Simulation summary

Q: What does PBEsol give for Al_{Ge} in orthorhombic EuHgGeSe4 (Ama2, No. 40) (1 out of 4)?
A: The energy of substitution is -1.61 eV.

Task: estimate the PBEsol result for Fe substituting for Co (site 4 of 5) in Co5Pt7 (Cm) (1 in 15).
Answer: energy of substitution -0.21 eV

Q: What does PET-OMat-S (machine-learned potential) give for Zn_{Al} (13-fold site) in beta-Mn3Al9Si (1 out of 18)?
A: The energy of substitution is 0.40 eV.

Task: estimate the r²SCAN+SOC result for Si_{Al} (next to 6 Al and 8 Ru) in orthorhombic Ru3PtAl4 (Pmmm, No. 47) (1 out of 16) (remark: doubtful: it includes the strain energy of another functional's geometry).
Answer: energy of substitution -0.19 eV

Task: estimate the r²SCAN+rVV10 result for Mo substituting for Cr in Sc2CrH6 (Fm-3m) (1 in 4).
Answer: energy of substitution 0.30 eV

Q: What does r2SCAN give for Zr_{Y} in orthorhombic MgY2Rh4P3 (C222, No. 21) (1 out of 6)?
A: The energy of substitution is 0.82 eV.

Q: What does PET-OMAD-S (machine-learned potential) give for Sn_{Ga} (site 2 of 2) in tetragonal Rh4CuZnGa2 (P4/mmm, No. 123) (1 out of 8)?
A: The energy of substitution is 0.25 eV.

Q: What does r2SCAN give for Ge substituting for P (site 3 of 3) in In7P6As (Imm2) (1 in 12)?
A: The energy of substitution is 1.65 eV.

Q: What does WC give for Hg_{Zn} (4-fold site) in rhombohedral KZn4P3 (R-3m, No. 166) (1 out of 16) (remark: doubtful: it includes the strain energy of another functional's geometry)?
A: The energy of substitution is 0.74 eV.

Q: What does r²SCAN+SOC give for Hg substituting for Ag (6-fold site) in AgTeO3 (P21/m) (1 in 8) (remark: doubtful: it includes the strain energy of another functional's geometry)?
A: The energy of substitution is 0.95 eV.

Task: estimate the HSE06 result for Sb_{B} in cubic boron monophosphide (1 out of 27) (remark: doubtful: it includes the strain energy of another functional's geometry).
Answer: energy of substitution 7.22 eV

Task: estimate the HSE06 result for Hf_{Nb} in cubic Nb3Cr3C (Fd-3m, No. 227) (1 out of 12).
Answer: energy of substitution 0.18 eV

Task: estimate the HSE06 result for Br_{S} in lautite (CuAsS) (1 out of 8).
Answer: energy of substitution 1.02 eV

Q: What does HSE06 give for F_{O} (site 3 of 6) in triclinic Sc2ZnVO6 (P1, No. 1) (1 out of 18)?
A: The energy of substitution is -1.02 eV.

Q: What does PBEsol give for Ir substituting for Rh in CdRh2O4 (I41/amd) (1 in 8)?
A: The energy of substitution is 0.77 eV.

Task: estimate the PBEsol result for W substituting for Ta in TiTaRuCo (Pmmm) (1 in 8).
Answer: energy of substitution 1.01 eV

Task: estimate the SevenNet-0+D3(BJ) (machine-learned potential) result for In_{Cd} (site 1 of 2) in rhombohedral Mg2BeCdS4 (R3m, No. 160) (1 out of 6).
Answer: energy of substitution 0.00 eV

Task: estimate the r²SCAN+rVV10 result for Bi substituting for Te in WMoSe3Te (P-3m1) (1 in 8).
Answer: energy of substitution 1.56 eV

Task: estimate the r2SCAN result for Zr_{La} in tetragonal LaCoIn5 (P4/mmm, No. 123) (1 out of 4).
Answer: energy of substitution 1.18 eV

Task: estimate the MACE-MPA-0+D3(BJ) (machine-learned potential) result for Zn_{Al} (site 1 of 2) in orthorhombic dialuminium titanium pentaoxide (Al2TiO5) (Cmc2_1, No. 36) (1 out of 12).
Answer: energy of substitution 5.14 eV

Task: estimate the PET-MAD-S 1.6 (machine-learned potential) result for Rh substituting for Cd in chalcopyrite CdSnAs2 (I-42d) (1 in 8).
Answer: energy of substitution 1.04 eV

Q: What does HSE06 give for I_{Te} in tetragonal TaSiTe (P4/nmm, No. 129) (1 out of 8) (remark: doubtful: it includes the strain energy of another functional's geometry)?
A: The energy of substitution is 0.82 eV.

Task: estimate the rVV10 result for Pd_{Ta} (site 2 of 2) in 4Hb-tantalum(IV) selenide (P6_3/mmc, No. 194) (1 out of 12).
Answer: energy of substitution 2.21 eV

Q: What does PBEsol give for Pb_{Sn} in cubic MgCu4Sn (F-43m, No. 216) (1 out of 4)?
A: The energy of substitution is 0.70 eV.